formula	symmetry	system	functional	remark	result
amorphous SiO2 with 4.1 F per nm²	-	etch step (*O)2SiF2 + HF(g) + HF(g) → (*O)SiF3 + *OH + HF(g) (HF breaking the Si-O back bond, with a second HF as the proton's relay), at the Si that starts bonded to F at 1.56, F at 1.58, O at 1.60 and O at 1.61 Å, whose 1.61 Å bond breaks, 1.45 nm² cell	HSE06-D3(BJ)//r²SCAN+rVV10	not checked against measurements; a lower adsorbed state, with the proton already passed, may exist; one patch of a glass that a learned potential made; one site of one small amorphous model; the surface is metastable, as it has a lower form	total binding energy of the two coadsorbed reactants relative to the free molecules and surface (negative if bound) -0.65 eV
Al(CH3)Br2 on the (111) surface of molybdenum	-	-	optB88-vdW//rev-vdW-DF2	the same calculation in rev-vdW-DF2 missed its lab check on binding energies	harmonic free energy of adsorption at 10 Pa and 200 °C -2.23 eV; harmonic free energy of adsorption at 10 Pa and 300 °C -1.94 eV; harmonic free energy of adsorption at 10 Pa and 400 °C -1.66 eV
a-InGaZnO4 cooled at a rate of 270 × 10¹² K/s	-	In atom (bonded to 5 O at 2.07 to 2.20 Å), non-defective cell, melt-quench realization 6	LAK on r²SCAN geometries	such values missed their lab check, which had only other elements; a learned potential made the glass	¹¹⁵In quadrupolar coupling constant C_Q 352 MHz
amorphous Al2O3 with 7.2 OH/nm²	-	full inhibitor layer of octylphosphonic acid (bound by OctPO3H2 → OctPO3H2*), in-plane cell area 1.11 nm², areal density of 4.5 molecules/nm²	r²SCAN+rVV10	one patch of a glass that a learned potential made; some protons have moved; the slab has a lower form	average O-Al distance in the surface bonds 1.86 Å; mean fragment charge (Bader) for the largest adsorbed piece of a molecule -0.69 e; change in surface dipole moment per simulation cell from the uninhibited surface (positive when its positive end faces outward) 0.42 e Å
the reaction Si2* → 2 Si* on Si-terminated MnP-type RhSi(011) (axes b < a < c)	-	-	optB88-vdW//rev-vdW-DF2	not checked against measurements	ΔE of reaction with adsorbates at infinite separation -0.49 eV
monoclinic hafnium oxide	-	H–F complex (H_i–F_i), charge +1, spin 1/2, about C1 symmetry, nucleus: O with 3 Hf at 2.07 to 2.16 Å and 1 O at 2.23 Å, 2.23 Å from the atom with the most spin	DD-PBE0 on HSE06 geometries	-	Fermi contact hyperfine coupling a_iso of ¹⁷O -52.2 MHz; ¹⁷O dipolar hyperfine coupling T (A∥ = a_iso + 2T) -35.2 MHz; ¹⁷O NQCC -3.09 MHz; atomic spin population (Voronoi partitioning) 0.209 electrons
gas-phase reaction ZrEt4 + H2O → ZrEt3(OH) + C2H6	-	-	PBE0-D3(BJ)	not checked against measurements; the reactants first form a complex; the barrier from the reactants' complex may be much higher	apparent enthalpy barrier of the single step at 298 K, relative to infinitely separated reactants -27.2 kJ mol⁻¹; activation entropy ΔS‡ at 298 K and 1 bar, elementary step, referenced to the isolated reactants -182 J/(mol K)
indium zinc oxide (amorphous, 1 In per 1 Zn)	-	O atom (neighbours Zn at 1.93 Å (which has 3 O), In at 2.06 Å (5 O), Zn at 2.08 Å (4 O); 2.64 Å from the defect) at an O vacancy (charge +1; the missing O was bonded to 3 In and 1 Zn; nearest metals Zn at 1.8 Å, In at 2.1 Å, In at 2.1 Å, In at 2.9 Å and In at 3.1 Å)	LAK on r²SCAN geometries	not checked against measurements; a learned potential made the glass; it may ionize in a larger cell; this form is never the stable one in HSE06	¹⁷O Fermi contact term -33.1 MHz; smallest-magnitude ¹⁷O A-tensor principal component -20.2 MHz; ¹⁷O hyperfine principal value (intermediate in magnitude) -20.5 MHz; principal ¹⁷O HFCC (largest in magnitude) -58.7 MHz
bulk crystalline ZrF4	C2/c	etch reaction ZrF4(s) + TMEDA(g) → ZrF4(TMEDA)(g) (TMEDA = tetramethylethylenediamine)	ωB97M-V//r²SCAN+rVV10	only r2SCAN+rVV10 has a lab check's verdict	net reaction energy per atom removed 0.55 eV
reaction Ru(PhEt)(chd)* + O* → Ru(chd)* + cyclo[C(CH2CH3)CH(O)CHCHCHCH]* on Ru(10-15)	-	PhEt: ethylbenzene, chd: 1,3-cyclohexadiene	optB88-vdW//rev-vdW-DF2	this method puts whole depositions too far uphill; a bond is so stretched that an adsorbate may be little more than its pieces	ΔE of reaction with adsorbates at infinite separation 0.85 eV
diamond cubic silicon	-	O–F complex (O_i–F_i), charge 0, spin 1/2, about Cs symmetry, nucleus: Si with 3 Si at 2.31 to 2.33 Å and 1 F at 2.40 Å, with the most spin	HSE06	this charge is never the stable one; the isotropic part lacks core polarization	smallest-magnitude principal value of the ²⁹Si hyperfine tensor -87.9 MHz; ²⁹Si principal hyperfine coupling constant (intermediate in magnitude) -88.0 MHz; ²⁹Si HF tensor principal value Aii (largest in magnitude) -222 MHz
amorphous Si3N4 with 4.3 NH2 and 4.3 NH per nm²	-	etch step (*N)3SiF + HF(g) + H2O(g) → (*N)2SiF2 + *NH + H2O(g) (HF breaking the Si-N back bond, with H2O as the proton's relay), at the Si that starts bonded to F at 1.61, N at 1.74, N at 1.74 and N at 1.75 Å, whose 1.74 Å bond breaks, 1.16 nm² cell	RPBE//r²SCAN+rVV10	not checked against measurements; its edge-sharing tetrahedra may be unusually reactive; one patch of a glass that a learned potential made; one site of one small amorphous model; the surface is metastable, as it has a lower form	reaction energy from separated reactants to separated products -0.60 eV; reaction energy before product desorption (relative to isolated reactants) -0.87 eV; desorption energy of the gas-phase product 0.27 eV
wurtzite aluminum nitride	P63mc, hexagonal	H–O complex (H_i–O_N), charge 0, atom: O with 4 Al at 1.86 to 2.02 Å, part of the defect	PBEsol ΔSCF on r²SCAN geometries	such values missed their lab check	ΔEB(O 1s) relative to O_N (q = +1) -1.00 eV
otherwise H-terminated Si(001)-(2×1)	-	reaction Ge2H6(g) → GeH3* + GeH3* (dissociative adsorption) at the two atoms of one dimer (bare Ge and bare Ge), 2.36 nm² simulation cell	r²SCAN+rVV10	this method missed its lab check on barriers	activation energy with respect to the adsorbed reactant 0.55 eV; transition-state energy relative to the separated reactants 0.05 eV; reverse barrier height Eb,rev 2.29 eV; max(Ej − Ei) over all states i and later states j of the reaction path 0.55 eV
gallium zinc oxide (amorphous, 1 Ga per 2 Zn)	-	O atom (bonded to 4 Zn; 3.90 Å from the defect) at interstitial H (charge +1; as a hydroxyl; nearest metals Ga at 2.4 Å, Zn at 2.5 Å, Zn at 2.5 Å, Zn at 2.6 Å and Zn at 2.8 Å)	LAK on r²SCAN geometries	such values missed their lab check; a learned potential made the glass; includes a lasting rearrangement of the glass	C_Q(¹⁷O) 3.69 MHz
short-circuited TiN(111)/Hf0.5Zr0.5O2(001)/TiN(111) capacitor with a polar Pca2_1 film and Ti-terminated electrodes	-	8 cation planes thick, ordered alloy, at -1% biaxial strain, rock-salt TiN strained to fit the film, abrupt single-domain model, polarization counted from cubic fluorite, planes counted from the interface that the polarization points away from	r²SCAN+rVV10	not checked against measurements	out-of-plane polar cation–anion displacement in cation layer 2 0.28 Å; out-of-plane polar cation–anion displacement in cation layer 3 0.29 Å; out-of-plane polar cation–anion displacement in cation layer 4 0.29 Å; out-of-plane polar cation–anion displacement in cation layer 5 0.30 Å; out-of-plane polar cation–anion displacement in cation layer 6 0.30 Å; out-of-plane polar cation–anion displacement in cation layer 7 0.29 Å
gallium zinc oxide (amorphous, 1 Ga per 1 Zn)	-	O atom (bonded to 2 Ga and 1 Zn at 1.84 to 1.95 Å) (the higher in coupling of 2 such), non-defective cell, melt-quench realization 2	r2SCAN	such values missed their lab check; a learned potential made the glass	C_Q(¹⁷O) 5.87 MHz; asymmetry parameter of the nuclear quadrupole interaction 0.06
organosilica glass (SiCOH) with equimolar CH3 and Si (model composition Si22C22O33H66)	-	reaction Si-O + HF → Si-F + H-O of one molecule with one Si-O bond, for one 1.63 Å Si–O bond selected for low transition-state energy, attacked Si coordinated by 3 O and 1 C, leaving O by 2 Si, Si–O–Si angle 132°	PBE0-D3(BJ) on r²SCAN+rVV10 geometries	not checked against measurements; the glass is a bond-switching model	insertion energy of the intact molecule from the gas phase to a site beside the bond in the empty glass -0.49 eV
Cu2O(100) with 5.6 bridging OH per 100 Å² (model for the native oxide on copper)	-	H2O adsorbed on a full inhibitor layer of butylphosphonic acid (bound by BuPO3H2 + OH* → PC4H10O3* + H2O; 5.6 per nm²), 1.43 nm² periodic slab model	rev-vdW-DF2//r²SCAN+rVV10	r2SCAN+rVV10 missed its lab check on layers' densities and losses	adsorption energy of the intact molecule, negative when bound -0.12 eV
TiN	Fm-3m	step along [011] on the (100) surface, unreconstructed, one layer high, from the vicinal (7 -1 1) surface with terraces 10.4 Å wide, lowest-energy edge termination in PBEsol at midway chemical potentials, whose least coordinated atom is N with 3 neighbours, with 0.5 more N atoms per period than the crystal and its terraces would have	PBEsol	the same calculation in r2SCAN+rVV10 missed its lab check	ledge energy per edge period with μ at the mean of its pure-element bounds 1060 meV; step line energy at the midpoint of the chemical potential range bounded by the pure elements 356.1 meV/Å; step energy per repeat unit under Ti-rich conditions (Δμ_Ti = 0 relative to elemental Ti) 2032 meV; step energy per repeat unit under N-rich conditions (Δμ_N = 0 relative to elemental N) 89 meV
Cu3Pd	Pm-3m	slip by 1/6[11-2] on (111), between atomic planes 2.12 Å apart	LDA on r²SCAN geometries	not checked against measurements	γus (normal relaxation only) 206 mJ/m²; GSFE at full slip (normal relaxation only) 138 mJ/m²
LaF3(0001)	-	ligand transfer F* + Hacac → acac* + HF, which hands acac to a top La atom (originally bonded to 9 F), 1.33 nm² cell	RPBE//r²SCAN+rVV10	not checked against measurements; other bonds change too	ΔE from separated reactants to adsorbed products, prior to desorption 0.54 eV